[a mean-field microkinetic model on rev-vdW-DF2 (worse than guessing on published processes)] thermal ALD of MoSi2 on Si-terminated hexagonal MoSi2(10-11) from MoF6, then SiH3CH3, doses: 10 Pa for 2 s then 100 Pa for 10 s, with 5 s purges (remark: this model missed its lab check; some by-products' volatility is assumed; saturation is unsure, as dense layers rebuild the surface; self-limited growth, off the film's composition, with solid MoC favoured): net per-cycle Mo growth at 100 °C = 0.31 atoms/nm², net per-cycle Si growth at 100 °C = 0.012 atoms/nm²